Calculated properties

Calculations on Fe at a substitutional site (Fe(Ni)) in Ni with PBEsol yield a m_loc (solute) of 2.6 μB and a ΔM_tot (defective minus pristine cell) of 1.9 μB.